HSE06+D3(BJ) predicts that Te4Sb3AsI4 [Cm, #8] has a frequency of the lowest Γ-point optical mode (negative values denote imaginary frequencies) of 39.76 cm⁻¹. r2SCAN gives Li5HF4 [R-3m, #166] (+3% equibiaxial strain in (0001), other strain components zero) a frequency of the lowest Γ-point optical mode (negative values denote imaginary frequencies) of 106.2 cm⁻¹, a mean high-frequency relative permittivity of 2.217, a directionally averaged long-wavelength refractive index of 1.489 and a refractive index difference n_e − n_o of -0.043. MACE-MPA-0 (machine-learned potential) gives Ta2NbAsP2 [Amm2, #38] (uniaxial strain ∥ [001]: -3%, transverse dimensions constant) a frequency of the lowest Γ-point optical mode (negative values denote imaginary frequencies) of 110.4 cm⁻¹. PET-OMat-S (machine-learned potential) gives NaHSe [P21/m, #11] a frequency of the lowest Γ-point optical mode (negative values denote imaginary frequencies) of 50.03 cm⁻¹. SevenNet-l3i5 (machine-learned potential) gives SrLa2ZrO6 [R-3, #148] a frequency of the lowest Γ-point optical mode (negative values denote imaginary frequencies) of 107.6 cm⁻¹. PBEsol predicts that LaSF [P63/mmc] has a frequency of the lowest Γ-point optical mode (negative values denote imaginary frequencies) of 82.65 cm⁻¹, an average lattice thermal conductivity at 300 K of 4.363 W m-1 K-1, a phonon thermal conductivity perpendicular to the c-axis at 300 K of 4.759 W m-1 K-1, a lattice thermal conductivity κ_L along c at 300 K of 3.571 W m-1 K-1 and an isotropic average of the lattice thermal conductivity tensor at 300 K in the absence of isotopic disorder of 4.368 W m-1 K-1. r2SCAN predicts that NbRh2Al3 [P4/mmm, #123] has a frequency of the lowest Γ-point optical mode (negative values denote imaginary frequencies) of 116.4 cm⁻¹. PBEsol gives B20 NiSi [P213, #198] ((001) biaxial strain, ε = -2%) a frequency of the lowest Γ-point optical mode (negative values denote imaginary frequencies) of 91.84 cm⁻¹.